compound & symmetry & system & theory & remark & result & observed \\
\hline
PtNaRbF6 & P312, No. 149 & - & SOGGA & - & volume 18.4 Å³ per atom & - \\
LaPtI & P-3m1 & +2.25% biaxial strain in the (0001) plane & rev-vdW-DF2 & - & volume 33.8 Å³ per atom & - \\
V2HfSSe5 & P3m1, No. 156 & - & mBEEF & doubtful: it includes the strain energy of another functional's geometry & formation energy -0.95 eV per atom & - \\
Ga2Ag2GeO6 & C2/m, No. 12 & at 6 GPa & r2SCAN & - & lowest optical phonon at the zone centre (negative if imaginary) 48.54 cm⁻¹ & - \\
Ga3Sc4N7 & R-3m, No. 166 & - & vdW-DF2 & - & calculated smallest direct gap 0.936 eV & - \\
Ni2IrRu3 & P3m1, No. 156 & - & PET-OMat-S (machine-learned potential) & - & formation energy 0.05 eV per atom & - \\
Fe3Ni2Co & C2/m, No. 12 & - & r2SCAN & doubtful: it relaxed to a cell whose proportions differ from the given one's by over 8% & energy of mixing from NiFe and CoFe in the P4/mmm structure 71.07 meV/atom; Poisson's ratio (Hill average) 0.347; longitudinal speed of sound in a polycrystal 5.628 km/s; transverse speed of sound in a polycrystal 2.726 km/s; elastic Debye temperature 405.9 K & - \\
D022 TaPd3 & I4/mmm & - & CHGNet 0.3.0 (machine-learned potential) & without LO-TO splitting & highest zone-center phonon 142 cm⁻¹ & - \\
Ag2BiAsO6 & C2 & +1.2% uniaxial strain along [100] & LDA & - & calculated band gap 0.00 eV & - \\
ordered Ga0.875Al0.125S & P3m1, No. 156 & - & r2SCAN+D3(BJ) & - & density 3.716 g/cm³; mean distance to the nearest neighbour 2.323 Å; lattice constant a 3.576 Å; lattice constant c 31.13 Å; mean distance from the S site to its 3 nearest neighbours 2.323 Å & - \\
RuY2Si & P4/mmm, No. 123 & - & MACE-MPA-0 (machine-learned potential) & without LO-TO splitting & highest zone-center phonon 205 cm⁻¹ & - \\
InGaPSb & P3m1 & -2% biaxial strain in the (0001) plane & r2SCAN & - & density of states within about 0.2 eV of the Fermi level 0.146 states/eV per atom; energy relative to the unstrained cell 8.259 meV/atom; mean in-plane stress, positive in tension -2.349 GPa & - \\
stannite Cu2ZnSiTe4 & I-42m & - & WC & - & calculated band gap 0.20 eV & band gap = 1.47 eV (stannite, 300 K, direct) \\
tetragonal scheelite bismuth vanadate & - & +2% uniaxial strain along [001], other dimensions held & PBEsol & - & energy relative to the unstrained cell 2.723 meV/atom; uniaxial stress, positive in tension 3.373 GPa & - \\
SnMnSr2O6 & I4/m, No. 87 & +1.2% biaxial strain in the (001) plane & LDA+U & - & magnetic moment 0.30 μB per atom & - \\
Zr3SiSe & Cmcm, No. 63 & - & vdW-DF3-opt1 & - & density of states within about 0.2 eV of the Fermi level 0.590 states/eV per atom & - \\
zinc metagermanate & Amm2, No. 38 & - & PBEsol & - & energy relative to the R-3 structure 83.24 meV/atom & - \\
LiSrBa & I4mm, No. 107 & - & r2SCAN & - & density 2.656 g/cm³; mean distance to the nearest neighbour 3.735 Å; lattice constant a 4.349 Å; lattice constant c 15.33 Å; mean distance from the Li site to its 8 nearest neighbours 3.765 Å & - \\
InAu3Sc4 & R-3m, No. 166 & -2% biaxial strain in the (10-10) plane & r2SCAN & - & lowest optical phonon at the zone centre (negative if imaginary) -26.83 cm⁻¹ & - \\
Li2KBP2 & I4/mmm, No. 139 & - & TASK & doubtful & electron effective mass 0.55 electron masses & - \\
Sr3Mg3As4P2 & P-62m, No. 189 & - & PET-OMAD-S (machine-learned potential) & doubtful: the cells may differ in a second way, such as a distortion that only some of them made, so their differences needn't come from the stated change & formation energy -0.76 eV per atom & - \\
CuAg2AsSe4 & I-4, No. 82 & - & SevenNet-0 (machine-learned potential) & - & elastic constant C44 8.97 GPa; Poisson's ratio (Hill average) 0.427; longitudinal speed of sound in a polycrystal 3.181 km/s; transverse speed of sound in a polycrystal 1.135 km/s; elastic Debye temperature 130.9 K & - \\
Mo2Si3C5 & R3m, No. 160 & - & LDA & - & density of states within about 0.2 eV of the Fermi level 0.366 states/eV per atom & - \\
SnThK2S4 & P2/m, No. 10 & - & HSE06 & - & mean distance from the K site to its 6 nearest neighbours 3.249 Å & - \\